TaTiGeSi3 (No. 5) by PBE -> lattice parameter a 4.866 Å, b lattice parameter 8.424 Å, length of lattice vector c 4.989 Å, mass density 7.179 g cm⁻³, average nearest-neighbor distance 2.574 Å, average distance from Ti to its 10 nearest neighbors 2.727 Å
Sc2Ge2Te5 (No. 164), neutral antisite Te on the Sc sublattice (Te(Sc)), 36-atom simulation cell by LDA -> calculated occupied-unoccupied gap 0.000 eV